First-principles data

DD-PBE0 gives N on O's site in amorphous InGaZnO4 (at an O site originally bonded to Ga at 1.92 Å, Zn at 1.94 Å, Zn at 1.99 Å, Zn at 2.06 Å) (remark: a learned potential made the glass; not checked against measurements, and a related check on crystals missed; one site in one model) an E_CBM - E(+/-) of 1.61 eV and an E(+/-) - E_VBM of 1.82 eV.